1. W, neutral W self-interstitial, 32-atom cell, chemical potentials of the pure elements: DFT-PBEsol defect formation energy 12.9 eV
2. triclinic Al3Ga2As5 (space group P1), neutral Al-on-Ga antisite defect (site 1 of 2), 30-atom cell, chemical potentials of the pure elements: DFT-PBEsol defect formation energy -0.3 eV
3. trigonal NbSi2 (space group P3212), neutral Si-on-Nb antisite defect, Nb-rich limit, 27-atom supercell: MACE-MPA-0 (machine-learned potential) defect formation energy 4.8 eV
4. tetragonal AlCu2Ag2 (space group I4mm), neutral Al-on-Cu antisite defect (13-fold site), 25-atom cell, chemical potentials of the pure elements: DFT-PBEsol defect formation energy -0.7 eV
5. monoclinic Pt3TeS3Se2 (space group Cm), neutral Se-on-S antisite defect (site 1 of 3), 27-atom cell, chemical potentials of the pure elements: DFT-PBE (remark: doubtful: it includes the strain energy of another functional's geometry) defect formation energy 0.1 eV
6. trigonal In3Sc2YN6 (space group P3m1), neutral Sc-site vacancy (site 1 of 2), 36-atom cell, chemical potentials of the pure elements: DFT-PBEsol defect formation energy 9.4 eV
7. rhombohedral Al2GaScO6 (space group R3), neutral O-site vacancy (site 1 of 2), 40-atom cell, chemical potentials of the pure elements: rSCAN (remark: doubtful: it includes the strain energy of another functional's geometry) defect formation energy 6.9 eV
8. trigonal Al5GaSb6 (space group P3m1), neutral Al-on-Sb antisite defect (site 1 of 6), 48-atom cell, chemical potentials of the pure elements: DFT-PBEsol (remark: doubtful: it includes the strain energy of another functional's geometry) defect formation energy 2.3 eV
9. trigonal Sn3GeSi2 (space group P3m1), neutral Ge-site vacancy, 24-atom cell, chemical potentials of the pure elements: DFT-PBE (remark: doubtful) defect formation energy 1.6 eV
10. Bi4S3Te3 (space group P-1), neutral Bi vacancy (site 1 of 2), 30-atom cell, from the pure elements: PBE+D3(BJ) defect formation energy 2.4 eV
11. ZnN2H4Se (space group P21), neutral N-on-Se antisite, 32-atom cell, from the pure elements: optB88-vdW (remark: doubtful: it includes the strain energy of another functional's geometry) defect formation energy 2.8 eV
12. A15 SnZr3 (space group Pm-3n), neutral Sn-site vacancy, Zr-rich limit, 32-atom supercell: r2SCAN+rVV10 (remark: doubtful: it includes the strain energy of another functional's geometry) defect formation energy 2.8 eV